formula  symmetry  case  functional  bulk modulus [GPa]  lab value
Sr3Ga2O6  Pa-3  no spin  r²SCAN  88  -
Cd3MnTe4  Pmm2  -  r2SCAN+rVV10  43  -
CoNbO4  C2/m  -  r²SCAN  195  -
Zr2NiP2  P63/mmc  -  r²SCAN  168  -
Ti2Si2O7  C2/m  -  r²SCAN  175  -
protactinium mononitride  Fm-3m  -  r²SCAN  234  -
spinel Ni2CoO4  Fd-3m  -  r²SCAN  211  -
HfTi2N2  Immm  -  r²SCAN  213  -
protoenstatite (magnesium metasilicate)  -  -  r²SCAN  116  bulk modulus = 112 GPa (protoenstatite)
LiGeSbTe3  P3m1  -  r2SCAN+rVV10  37  -
AuGaSe2  Cc  -  r2SCAN+rVV10  35  -
Tl3PaF8  Pm-3m  -  r²SCAN  39  -